[DFT-r2SCAN] tetragonal Ti3Ta3N4 (P4mm, no. 99), at the lattice parameters of Ta3W3N4: basal-plane ρ_e-ph at 300 K = 31.25 uOhm cm, 300 K lattice-scattering resistivity along c = 273.4 uOhm cm, electron-phonon coupling constant λ = 0.598, electron mean free path λ (300 K) = 2.965 nm